| Crystal | Space group | Case | Theory | ε_∞ (scissor-corrected to the HSE06 gap) | Total (electronic + ionic) dielectric constant with the gap shifted to that of HSE06 |
|---|---|---|---|---|---|
| MgBe3Se4 | P-4m2 | carriers: holes | PBEsol, with the gap widened to HSE06's | 5.2 | 7.7 |
| K2Ge2O3 | I213 | carriers: both | PBEsol, with the gap widened to HSE06's | 4.0 | 8.9 |
| ZnBe3Te4 | I-42m | carriers: holes | PBEsol, with the gap widened to HSE06's | 7.0 | 8.6 |
| WTeSe | R3m | carriers: electrons | PBEsol, with the gap widened to HSE06's | 12.6 | 13.2 |
| WMoS4 | Pmma | carriers: electrons | PBEsol, with the gap widened to HSE06's | 10.3 | 10.4 |
| Zn5OS4 | I-4 | carriers: holes | PBEsol, with the gap widened to HSE06's | 5.2 | 8.9 |
| WSe2 (tungsten diselenide) | P-6m2 | carriers: electrons | PBEsol, with the gap widened to HSE06's | 11.1 | 11.3 |
| MgZnGeO4 | Imma | carriers: electrons | PBEsol, with the gap widened to HSE06's | 3.5 | 10.9 |